Simulation summary

1. monoclinic CsLiRbSb [No. 11]: r2SCAN+rVV10 mean electron effective mass 0.21 m_e
2. rhombohedral Mg2Pb5S4Se3 [No. 160]: DFT-HSE06 mean electron effective mass 0.28 m_e